hybrid DFT (HSE06) gives tetragonal LaPuO$_2$Te (I4mm, #107) a calculated band gap of 2.33 eV.
GW (G0W0@r2SCAN) gives MgMo2O4 (Fd-3m) a calculated band gap of 2.29 eV.
hybrid DFT (HSE06) gives rhombohedral K$_4$Rh$_3$IrS$_8$ (R-3m, #166) a calculated band gap of 2.06 eV.
hybrid DFT (HSE06) gives monoclinic Ba$_2$Bi$_2$O$_2$Se$_3$ (C2/m, #12) a calculated band gap of 1.88 eV.
hybrid DFT (HSE06) gives Sr2CeZrO6 (P21/c) a calculated band gap of 4.34 eV.
hybrid DFT (HSE06) predicts that Ni3Pt (C2/m) has a calculated band gap of 0.00 eV.
hybrid DFT (HSE06) predicts that triclinic lanthanum hypophosphite (La(H$_2$PO$_2$)$_3$) (P-1, #2) has a calculated band gap of 7.00 eV.
hybrid DFT (HSE06) predicts that orthorhombic Eu$_3$OsO$_7$ (Cmcm, #63) has a calculated band gap of 1.62 eV.
hybrid DFT (HSE06) predicts that C6H18N16O6 (P-1) has a calculated band gap of 2.86 eV.
DFT (r2SCAN) predicts that tetragonal FeNi$_{12}$Ge$_3$ (P4/mmm, #123) has a calculated band gap of 0.00 eV.
DFT (r2SCAN) gives tetragonal La$_2$NiIr$_3$Al$_4$ (P-4m2, #115) a calculated band gap of 0.00 eV.
hybrid DFT (HSE06) predicts that rhombohedral Na$_2$MgP$_2$O$_7$ (R32, #155) has a calculated band gap of 6.17 eV.
hybrid DFT (HSE06) predicts that monoclinic K$_2$Mg$_2$O$_3$ (P2$_1$/c, #14) has a calculated band gap of 4.63 eV.
r2SCAN+rVV10 predicts that tetragonal Y$_2$NiSb$_4$ (P-4m2, #115) has a calculated band gap of 0.00 eV.
DFT (r2SCAN) predicts that tetragonal FePt$_{12}$Al$_3$ (P4/mmm, #123) has a calculated band gap of 0.00 eV.
hybrid DFT (HSE06) gives rhombohedral CaSc$_2$HfS$_6$ (R3, #146) a calculated band gap of 2.87 eV.
hybrid DFT (HSE06) predicts that orthorhombic BaCu(SeO$_3$)$_2$ (Pmn2$_1$, #31) has a calculated band gap of 3.43 eV.
hybrid DFT (HSE06) gives Al2Te2BrCl (Cm) a calculated band gap of 2.92 eV.
hybrid DFT (HSE06) predicts that tetragonal Ca$_2$PdPt$_4$Ge$_3$ (P-4m2, #115) has a calculated band gap of 0.00 eV.
hybrid DFT (HSE06) gives CuZn3W4O16 (P2) a calculated band gap of 3.13 eV.
hybrid DFT (HSE06) gives hexagonal zirconium monosulfide (ZrS) (P6$_3$/mmc, #194) a calculated band gap of 0.00 eV. Experiment gives ZrS (NaCl type, Fm-3m) a band gap of 0 eV (a metal, no gap).
hybrid DFT (HSE06) predicts that tetragonal calcium hydride iodide (CaHI) (P4/nmm, #129) has a calculated band gap of 4.12 eV.
hybrid DFT (HSE06) gives tetragonal Eu$_2$NiH$_6$ (I4/mmm, #139) a calculated band gap of 0.00 eV.
hybrid DFT (HSE06) gives trigonal AcCrMoO$_6$ (P312, #149) a calculated band gap of 2.56 eV.